First-principles data

We ran r2SCAN+rVV10 on monoclinic ZrO₂, space group P21/c, with Sn substituted on 6.25% of the cation sublattice (lattice-matched to the polar phase's (111) plane under 0% biaxial strain, own minimum-energy orientation, cation disorder from a single Zr₃₀Sn₂O₆₄ SQS) (remark: the monoclinic phase is strongly distorted) and found that its mean Born charge of tin is 4.47 e, its mean Born charge of zirconium is 5.35 e and its mean Born charge of oxygen is -2.65 e.